DFT results

Crystal  Space group  System  Method  Calculated electronic band gap [eV]
magnesium rhodium aluminum silicide Mg4Rh8AlSi3  Pm-3m, No. 221  -  HSE  0.00
intermetallic Ba3Sr  -  (001) thin film, ~14 Å thick ({110} of the parent cubic lattice), outermost Ba replaced by Hg  HSE  0.00